DFT results

CHNH(ads) on Ru(0001) was studied in rev-vdW-DF2, where its smallest bond length between C of the adsorbate and Ru of the surface equals 2.02 Å, its smallest bond length between N of the adsorbate and Ru of the surface equals 2.08 Å, its C–H bond distance in the adsorbate equals 1.10 Å, its C–N bond distance in the adsorbate equals 1.37 Å and its N–H bond distance in the adsorbate equals 1.03 Å.